r²SCAN+rVV10//rev-vdW-DF2 predicts that an adlayer of NH on Al-terminated D023-ZrAl3(110) (1.47 nm² cell) (remark: not checked against measurements; the surface itself rearranges; at best metastable in rev-vdW-DF2) has a mean formation energy per adsorbate (16.3 per nm², against NH3(g) and H2(g)) of -0.65 eV.
r²SCAN gives CoAl [Pm-3m] (in tension along [221], other stresses relaxed) (remark: run without spin, though a magnetic state lies lower at the highest stress) a transverse strain (perpendicular to the load and to [1-10], at 15% tensile strain) of -3.3 %.
ωB97X-D3(BJ) gives gaseous RuH4 a dipole moment of 2.78 D.
ωB97M-V/SMD//B3LYP-D4 predicts that the first intermediate along the pathway for aqueous Si–O cleavage by H3PO4 in SiO2 modeled as the Si(OH)3-OSi(OH)3 cluster (2 further explicit waters, etchant at 1 mol/L, associative path; at this point: adduct) has a Si-O Wiberg bond order (bond to the leaving group) of 0.66, an intrinsic atomic orbital charge on the central Si of 1.89 e and an intrinsic atomic orbital charge on the leaving O of -1.02 e.
r²SCAN+rVV10 gives Mo(211) + 6.2 S/nm² (adsorbed on the bare surface) (surface area of 0.97 nm² per cell) (remark: r2SCAN+rVV10's magnetism here may be an artefact) a mean Bader charge (added S bonded to 4 Mo) of -0.92 e and a mean S-Mo bond length (added S bonded to 4 Mo) of 2.485 Å.
one-shot HSE06 on r²SCAN+rVV10 orbitals and geometries gives a free-standing (110) film of 10 cation layers cut from rock salt (Fm-3m) AlN (2×2 cell, with 2 HF taken up on each face per 46 Å² cell) (remark: not checked against measurements; sensitive to the arrangement of H; the k-mesh can miss a band edge) an ionisation energy (mean of both faces) of 5.62 eV, an electron affinity (mean of both faces) of 2.10 eV and a calculated band gap (counting any surface states) of 3.52 eV.
HSE06 predicts that a vacancy of Ge next to interstitial H in diamond-cubic Ge [Fd-3m] (in its lowest form at each charge) (remark: the spin is unsure) has a lowest principal value of the elastic dipole (positive if it expands the crystal) (charge -1, Fermi level at the valence band top) of -6.8 eV, a middle principal value of the elastic dipole (positive if it expands the crystal) (charge -1, Fermi level at the valence band top) of -6.8 eV and a highest principal value of the elastic dipole (positive if it expands the crystal) (charge -1, Fermi level at the valence band top) of 1.3 eV.
r²SCAN molecular dynamics gives the recoil ejection of O from the surface of bare anatase TiO2(101) (PKA: outermost O, 2 O-Ti bonds to the surface, recoil energy 9.531 eV at polar angle 25° from the outward normal, random unblocked azimuth, 1.16 nm² cell, 0 K, single MD trajectory) a gain in potential energy (at 6.16 fs) of 2.61 eV, a gain in potential energy (at 12.83 fs) of 5.47 eV, a gain in potential energy (at 23.12 fs) of 6.92 eV, a gain in potential energy (at 34.39 fs) of 7.78 eV and a gain in potential energy (at 51.13 fs) of 8.16 eV.
RPBE//r²SCAN+rVV10 predicts that the reaction O(surface) + 1/2 S2(g) → S(surface) + 1/2 O2(g) on initially bare rutile SnO2(110), after replacing 7.0 O per nm² by S (surface area of 1.29 nm² per cell) (remark: not checked against measurements; sensitive to the slab's thickness) has a mean reaction energy (from zero up to this coverage) of 1.34 eV.
RPBE on r²SCAN+rVV10 geometries gives a shorted capacitor of wurtzite AlN (0001) between IrAl(110) electrodes (8 cation planes thick, CsCl-type IrAl strained to fit the film, abrupt single-domain model, polarized from bottom to top, with one N vacancy in the outermost layer at the top interface, one per 83 Å², neutral cell) (remark: not checked against measurements; the electrode is strained by up to 5.8%) a vacancy formation energy (relative to N2 at 0 K, uncorrected) of 2.42 eV.
ωB97X-D3(BJ) gives the reactant complex of the gas-phase ligand exchange MoO2(acac)2 + SiH2Cl2 → MoO2(acac)Cl + SiH2ClOC(CH3)(CHC(CH3)(O)) (singlet; acac: acetylacetonate) an entropy at 298 K and 1 bar relative to the separated reactants of -162.6 J/(mol K) and a total Hirshfeld charge on the first reactant's atoms of 0.08 e.
harmonic transition-state theory on r²SCAN+rVV10//rev-vdW-DF2 predicts that the reaction Ti(N(CH3)2)2Cl2* + H* → Ti(N(CH3)2)Cl2* + HN(CH3)2* on Al-terminated γ-TiAl(110) precovered with 6.6 H per nm² (1.37 nm² cell) (remark: the same calculation in rev-vdW-DF2 missed its lab check on clean surfaces' barriers; the energy of spin polarization is rev-vdW-DF2's; the layer rearranges into a lower form than its reference; the layer has a lower arrangement that the search missed; the barrier may be too low, as DFT didn't follow the whole path; DFT didn't follow the whole path; the slab's lower magnetic state isn't used; may be too fast, as any rise to the separated fragments isn't counted) has a log10 of the forward rate constant in s⁻¹ (200 °C, per site at unit coverages) of -7.3, a log10 of the forward rate constant in s⁻¹ (300 °C, per site at unit coverages) of -3.6 and a log10 of the forward rate constant in s⁻¹ (400 °C, per site at unit coverages) of -1.0.
r²SCAN gives Co diffusion along the symmetric tilt grain boundary of hcp Ru with boundary plane (20-21) and tilt axis [1-210] (remark: this method missed its lab check) a segregation energy from its most stable site in bulk Ru (negative if bound) of -0.33 eV.
LAK on r²SCAN geometries gives an O atom (bonded to 2 In and 1 Zn; to 3 In and 1 Zn without the defect; 2.53 Å from the defect) at an O vacancy holding one H (charge -1; as H on metal; the missing O was bonded to 3 In and 1 Zn; nearest metals Zn at 1.7 Å, In at 1.9 Å, In at 2.7 Å, Zn at 3.1 Å and In at 3.2 Å) in a-InGaZnO (In:Ga:Zn = 5:1:6) (remark: such values missed their lab check; a learned potential made the glass; metals trap two of the electrons, and in HSE06 such forms are almost never as stable as charge +1) a quadrupole coupling C_Q of ¹⁷O of -2.89 MHz.
ωB97M-V/SMD//B3LYP-D4 predicts that the F⁻-induced scission of the Sn–O bond of SnF3-OSi(OH)3 (a model cluster for Sn silicate) in water (plus 3 explicit H2O, etchant conc. 1 M, route beginning with attachment of the incoming group to the metal) (remark: this method missed its lab check; rough, as its top isn't a saddle; the metal has fewer neighbors than in many solids, so may react far more easily than its film; the metal may hold too few waters; ωB97M-V's barriers on metals are below measured ones; forms with a further bridge, which can be much lower, were left out) has a gas-phase electronic part of the Gibbs energy barrier at 25 °C of 4.1 kJ/mol, a continuum solvation part of the Gibbs energy barrier at 25 °C of 69.2 kJ/mol, a zero-point part of the Gibbs energy barrier at 25 °C of -3.4 kJ/mol, a thermal enthalpy part of the Gibbs energy barrier at 25 °C of -0.6 kJ/mol and an entropic (-TΔS) part of the Gibbs energy barrier at 25 °C of 1.2 kJ/mol.
RPBE//rev-vdW-DF2 gives the reaction CH3CH(CH3)NC(CH2)NC(CH2)CH3* → CH3C(CH2)NC(CH2)NC(CH3)CH3* + H* on Al/Cu-terminated η2-CuAl(001) (axes b < c < a) an activation barrier from the adsorbed reactant of 1.40 eV.